crystal  symmetry  case  theory  calculated smallest direct gap [eV]  measured
BiAgOCl$_{2}$  Cmcm  nanosheet, layer count 1  r²SCAN+rVV10  1.452  -
ordered AlP$_{0.5}$As$_{0.5}$  R3m  (11$\bar{2}$0)-oriented surface, film 13.8 angstroms in thickness  HSE  1.950  -
Ga$_{2}$O$_{3}$ (gallium oxide)  -  film, in (100) orientation,, roughly 12 Å in thickness, outermost Ga sites occupied by Al  HSE  4.090  -
Ag$_{2}$Se (silver selenide)  Cmcm  (100)-oriented surface, film 4.6 angstroms in thickness  HSE06@PBE  2.859  bulk Ag2Se (P212121): band gap 0.07 eV (approximate)
ordered W$_{0.5}$Mo$_{0.5}$Te$_{2}$  Pmma  -  rVV10  0.837  -
ZnTe (zinc telluride)  F$\bar{4}$3m  (110)-oriented surface, film 8.6 angstroms in thickness  SCAN  2.191  bulk ZnTe (cubic, F-43m): band gap 2.25 eV (300 K)
AlB3N2P2  Cm  -  rSCAN  1.094  -
Si$_{2}$CN$_{4}$  Aea2  -  PBE0@PBE  6.546  -
Cu$_{3}$InO$_{2}$  R$\bar{3}$m  (0001)-oriented surface, film 13.1 angstroms in thickness  GGA-PBE  0.313  -
alpha-lead fluoride  Pnma  -  PBE0@PBE  6.559  PbF2 (CaF2 type, Fm-3m): band gap 5.0 eV (approximate)
LaYO$_{3}$ (lanthanum yttrium oxide)  P3m1  -  HSE06@PBE  6.373  -
ScTaO$_{4}$ (scandium tantalate)  I$\bar{4}$m2  (100)-oriented surface, film 3.9 angstroms in thickness  HSE  6.302  -